formula & symmetry & case & theory & result \\
\hline
TiFeGe₂ & Pbam, No. 55 & Pb in dilute solid solution & r²SCAN & E_sol(Pb) 1.36 eV; dissolution energy of lead at saturation 1.36 eV; Pb solute misfit volume ΔV 10.3 Å3 \\
Nb3Ga2 & P4/mbm & dilute Pb solute & r²SCAN & E_sol(Pb) 1.27 eV; dissolution energy of lead at saturation 1.28 eV; Pb solute misfit volume ΔV 10.4 Å3; binding energy Eb of the Pb–vacancy pair 0.86 eV \\
Hf4ZrN5 & I4/m & dilute Pb solute & r²SCAN & E_sol(Pb) 4.97 eV; dissolution energy of lead at saturation 4.97 eV; Pb solute misfit volume ΔV 10.0 Å3 \\
Ni₂Si₃ & P6₃/mmc, No. 194 & Pb in dilute solid solution & r²SCAN & E_sol(Pb) 1.66 eV; dissolution energy of lead at saturation 1.66 eV; Pb solute misfit volume ΔV 12.7 Å3; binding energy Eb of the Pb–vacancy pair 0.52 eV \\